Calculated properties

Task: estimate the PBE result for ordered Mg$_3$P$_{0.5}$As$_{1.5}$ in R-3m, rhombohedral.
Answer: effective mass of electrons 0.08 mₑ

Q: What does MACE-MPA-0 (machine-learned potential) give for InGaN2 in Cm (-0.75% biaxial strain in the (010) plane)?
A: The average volume per atom is 13.6 A^3/atom.

Q: What does r2SCAN give for rock-salt CrN (remark: not the ground state)?
A: The net magnetization is 1.46 Bohr magnetons per atom.

Q: What does PBE give for HfSnS3O in Cm (+3.6% uniaxial strain along [010], other dimensions held)?
A: The calculated E$_g$^dir is 0.464 eV.